HSE06-D3(BJ)//r²SCAN+rVV10 predicts that the etch step (*N)2(*NH)SiF + HF(g) + NH3(g) → (*N)2SiF2···*NH2 + NH3(g) (HF adding across the Si-N back bond (to *NH), with NH3 as the proton's relay) on β-Si3N4(0001) with F and NH coverages of 6.0 and 6.0 nm⁻² (1.50 nm² supercell) (remark: one edge is a state of the slab's back) has a calculated band gap of the thin slab before the reaction step, including surface states of 4.98 eV, an E_HOMO − E_vac of the slab before reaction of -6.93 eV, an energy of the lowest unoccupied state of the initial slab, referenced to vacuum of -1.95 eV, a calculated thin-slab E_gap incl. surface states after reaction and desorption of any volatile product of 5.00 eV, an E_HOMO of the reacted slab (E_vac = 0, any gas product removed) of -7.13 eV and a lowest unoccupied orbital energy ε_LUMO of the slab relative to E_vac (post-step, any volatile product removed) of -2.12 eV.
HSE06 on r²SCAN geometries gives an O atom (bonded to 3 Ga; 3.72 Å from the defect) at an O vacancy holding one H (charge -1; as H on metal; the missing O was bonded to 3 Ga; nearest metals Ga at 1.7 Å, Ga at 1.9 Å, Ga at 2.2 Å, Ga at 2.7 Å and Ga at 3.2 Å) in Ga2O3 in the amorphous state (remark: such values missed their lab check; a learned potential made the glass; metals trap two of the electrons, and in HSE06 such forms are almost never as stable as charge +1) a C_Q (e²qQ/h) of ¹⁷O of 7.47 MHz.
ωB97X-D3(BJ) predicts that gaseous ScCl2⁺ (singlet, cation of: scandium dichloride) has a Sc partial atomic charge (Hirshfeld) of 1.15 e and a Hirshfeld charge on each Cl atom of -0.07 e.
PBEsol ΔSCF on r²SCAN geometries gives the point defect As_Zr in monoclinic zirconia (charge -1, atom: O with 1 As at 1.86 Å and 2 Zr at 2.13 to 2.14 Å, 1.9 Å from the defect) (remark: such values missed their lab check) an O 1s BE shift referenced to the same crystallographic site in the pristine host of 0.41 eV and an O 1s BE shift referenced to the mean over O sites in the pristine host of 0.18 eV.
optB88-vdW//rev-vdW-DF2 gives the surface reaction NbI5_ads + Si_ads → NbI4_ads + SiI_ads on Si-terminated NbSi2(10-12) (remark: the same calculation in rev-vdW-DF2 missed its lab check; only an estimate, as no saddle converged) a ΔE‡ from the separately adsorbed reactants of 0.60 eV.
PBEsol on rescaled r²SCAN geometries gives a suspended (100)-oriented film, 3.06 nm in thickness, of Al3Sc (scandium trialuminide) (space group #221) (thickness 15 atomic layers, two Al-terminated surfaces, T = 300 K, I ∥ [011]) (remark: not checked against measurements) a G_ball/W (ΔEF = -0.2 eV) of 20.9 G₀/nm, a G_ball/W (ΔEF = -0.1 eV) of 20.6 G₀/nm, a G_ball/W (ΔEF = +0.1 eV) of 19.3 G₀/nm and a G_ball/W (ΔEF = +0.2 eV) of 19.3 G₀/nm.
a mean-field microkinetic model on RPBE//rev-vdW-DF2 (worse than guessing on published processes) predicts that thermal Rh ALD on Rh(111) with ethylcyclopentadienylrhodium dicarbonyl pulsed first and H2O second (doses: 10 Pa for 2 s then 100 Pa for 10 s, with 5 s purges) (remark: this model missed its lab check; the model has no sink for the precursor's carbon, so any that stays limits growth; unlimited, CVD-like growth from an endless supply of gas, with solid C favoured; may be a numerical spike) has a net growth per cycle of rhodium at a deposition temperature of 100 °C of 3.7 atoms/nm².
r²SCAN + Boltzmann transport with a constant mean free path predicts that Zr3O (space group R32) (r2SCAN structure) (remark: this method missed its lab check; the bands' parts of the mean Hall coefficient nearly cancel, so unequal scattering could change even its sign; so anisotropic that a polycrystal's value can lie far from the mean) has an ordinary Hall coefficient R0 at 295 K in a weak field parallel to a (negative for electron-like carriers) of -5.20 ×10⁻¹⁰ m³/C, a RH (ordinary, B → 0, B ∥ c, T = 295 K, negative if electron-like) of 2.37 ×10⁻¹⁰ m³/C and a low-field ordinary Hall constant at 295 K, averaged over field directions (positive if hole-like) of -2.68 ×10⁻¹⁰ m³/C.
r²SCAN+rVV10 with HSE06 band edges gives the point defect Ga_Sn in romarchite (tin monoxide) (using elemental reference phases for the atomic chemical potentials) (remark: an unsure finite-size correction; not checked against measurements) a midgap formation energy of 0.52 eV and a ground-state defect charge for EF − EV = Eg/2 of -1 e.
RPBE//rev-vdW-DF2 gives the reaction CoCp(CO)2* + O* → CoCp(CO)* + CO2* on Co(0001) (remark: only an estimate, as no saddle converged) a ΔE‡ from the separately adsorbed reactants of 0.63 eV.
harmonic transition-state theory on r²SCAN+rVV10//rev-vdW-DF2 predicts that the loss of one Br atom from adsorbed BHBr2 to the W(110) surface, leaving BHBr* and Br* (remark: the same calculation in rev-vdW-DF2 missed its lab check on barriers) has a log10 of the forward rate coefficient in s⁻¹ at 200 °C of 12.2, a log10 of the forward rate coefficient in s⁻¹ at 300 °C of 12.2, a log10 of the forward rate coefficient in s⁻¹ at 400 °C of 12.3, a log10 of the backward rate constant in site⁻¹ s⁻¹ at 300 °C and unit coverages of 0.7 and a reactive sticking coefficient at 300 °C (log10) of 0.0.
DD-r²SCAN gives S on O's site next to a vacancy of O in α-quartz SiO2 (space group P3221) (net spin 1 μB at charge -1 and 0 μB at charge -2, in a metastable form at charge -2) (remark: the same atoms are lower as another defect; such values missed their lab check) a vertical defect-to-conduction-band transition energy, initial charge -2 of 2.91 eV and a vertical PL energy, valence band hole captured by the defect at q = -2 of 7.67 eV.